{"formula": "W", "sg": "Im-3m", "case": "jump of one solute Ta atom into a neighboring W vacancy, 2.74 Å jump with fractional vector 0.5, 0.5, 0.5", "xc": "DFT (r2SCAN)", "remark": "not checked against measurements", "activation barrier for the jump [eV]": 1.73}
{"formula": "the reaction Ni(tmeda)(CH3)Cl* → Ni(tmeda)Cl* + CH3* on Al/Ni-terminated NiAl(110)", "case": "tmeda: tetramethylethylenediamine", "xc": "RPBE//rev-vdW-DF2", "remark": "a bond is so stretched that an adsorbate may be little more than its pieces; the saddle has no imaginary mode on a rigid slab", "activation barrier relative to the adsorbed reactant [eV]": 0.25}
{"formula": "otherwise clean silicon (001) surface with 2×1 periodicity and a single germanium atom immediately below the reaction site", "case": "reaction SiH3* → SiH2* + H* (decomposition of an adsorbed fragment; the group's H moves to a surface Si atom that is three or more bonds from its site, and its Si atom bonds to a surface Si atom that is bonded to its site) at the two atoms of one dimer (Si-SiH3 and Si-H), 2.36 nm² surface cell", "xc": "RPBE//r2SCAN+rVV10", "remark": "not checked against measurements; a bare dimer is flat rather than buckled in some state; other bonds change too; the product isn't quite the equation's", "reaction energy [eV]": 1.03}
{"formula": "solid Cu(C9H27Si4)(C5H8N2) (C9H27Si4 has SMILES C[Si](C)(C)[Si-]([Si](C)(C)C)[Si](C)(C)C, C5H8N2 has SMILES Cn1[c-][n+](C)cc1)", "case": "molecular crystal, space group C2/c, 4 formula units per primitive cell", "xc": "rev-vdW-DF2", "dens. [g/cc]": 1.175, "lattice constant along the unique axis [Å]": 8.624}
{"formula": "bare (10-10)-oriented GaN substrate", "case": "etch step HF(g) → F (on 1 Ga) + H (on 1 N) (HF splitting its H-F bond, starting over Ga and N), 0.99 nm² surface cell", "xc": "HSE06-D3(BJ)//r2SCAN+rVV10", "calculated band gap of the thin slab before the reaction step, including surface states [eV]": 2.82, "highest occupied orbital energy of the initial slab on the absolute vacuum scale [eV]": -6.32, "E_LUMO (slab, before reaction, vs. vacuum) [eV]": -3.50, "calculated Eg of the thin slab with adsorbed products, surface states included [eV]": 2.89}
{"formula": "one Ir atom on a free-standing h-BN sheet, one layer thick, with a 21.8° grain boundary built from 5-7 dislocation cores with N-N bonds", "xc": "r2SCAN+rVV10", "remark": "this method missed its lab check; the highest hop lies on one face, not in the crossing", "transition-state energy for penetration relative to the free atom [eV]": -0.16, "energy relative to bulk Ir at the transition state for passing through [eV]": 7.43, "ETS for penetration vs. adatom on the pristine sheet [eV]": 0.91}
{"formula": "gas-phase ligand exchange Cu(dmap)2 + Si2H6 → CuH(dmap) + CH3N(CH3)CH2CH(CH3)OSiH2SiH3", "case": "dmap: 1-dimethylamino-2-propoxide", "xc": "transition-state theory with Eckart tunneling on PBE0-D3(BJ)//ωB97X-D3(BJ)", "remark": "not checked against measurements", "log10 of the high-pressure-limit rate constant (cm³ molecule⁻¹ s⁻¹) at 100 °C": -17.0, "log10 of the high-pressure-limit rate constant (cm³ molecule⁻¹ s⁻¹) at 200 °C": -16.6, "log10 of the high-pressure-limit rate constant (cm³ molecule⁻¹ s⁻¹) at 300 °C": -16.3, "log10 of the high-pressure-limit rate constant (cm³ molecule⁻¹ s⁻¹) at 400 °C": -16.1}
{"formula": "β-silicon nitride", "sg": "P6_3/m", "case": "Sb-on-N substitution, charge +1, spin 1/2, on the N site with 3 Si at a mean 1.74 Å, about Cs symmetry, nucleus: Si with 4 N at 1.70 to 1.84 Å, 4.99 Å from the atom with the most spin", "xc": "hybrid DFT (HSE06)", "remark": "this charge is never the stable one; the isotropic part lacks core polarization", "²⁹Si HFC Axx (principal value of smallest magnitude) [MHz]": -11.0, "middle principal silicon-29 HFC value by magnitude [MHz]": -11.3, "largest-magnitude principal component of A(²⁹Si) [MHz]": -14.0}